First-principles data

formula & symmetry & functional & average second-order on-site IFC of Ag atoms [N/m] & average second-order on-site IFC of Ba atoms [N/m] & average second-order on-site IFC of La atoms [N/m] & average second-order on-site IFC of S atoms [N/m] \\
\hline
BaLaAgS3 & Pnma & r2SCAN+rVV10 & 69 & 62 & 126 & 90 \\